initially bare a-HfO<sub>2</sub> after replacement of 10.0 O/nm² with F (2 F per O replaced), cell area 1.20 nm²; r2SCAN+rVV10 (remark: a rebuilt layer, which a real surface needn't reach; from a provisional projection; one patch of a glass that a learned potential made; the slab may be too thin); bond-averaged F-Hf ICOHP for added F atoms with Hf coordination number 2: -4.08 eV; average covalent bond order ICOBI between F and Hf for newly added F bonded to 2 Hf: 0.42